When N_O–Y_Hf in m-HfO2 is calculated with HSE06 (remark: N_O(+5) may not be converged), the pair binding energy (positive means attraction) for (N_O–Y_Hf)^4+ formed from N_O^5+ + Y_Hf^1- is 1.40 eV.